DFT results

[DD-PBE0 on HSE06 geometries] monoclinic hafnium oxide, H(i)-F(i), charge -1, spin 1/2, about C1 symmetry, nucleus: Hf with 7 O at 2.04 to 2.25 Å, 5.67 Å from the atom with the most spin (remark: hardly checked against measurements for such a metal; this charge is never the stable one; the orbital term is left out, and may be large; the isotropic part lacks core polarization): isotropic ¹⁷⁷Hf hyperfine coupling a = 15.7 MHz, axial ¹⁷⁷Hf hyperfine coupling b (A∥ = a + 2b) = -0.35 MHz